Computed values

compound; space group; method; bulk modulus [GPa]
Ti2TaAl; I4/mmm, no. 139; r2SCAN; 140
β-NaFeO2-type ZnGeN2; -; r²SCAN+rVV10; 190
SrLa2Al3O9; P-3m1, no. 164; r2SCAN; 196
CoNi2Ge4; C2/m, no. 12; r2SCAN; 140